First-principles data

formula & symmetry & system & theory & surface energy [J m-2] \\
\hline
DyTlTe$_2$(0001) surface & R-3m, No. 166 & top layer a half-occupied layer of Tl, then Te & r2SCAN+rVV10 & 0.33 \\
Sr3Ga3N5 & P-1 & (010) surface, ending in N over Sr & r2SCAN meta-GGA & 1.16 \\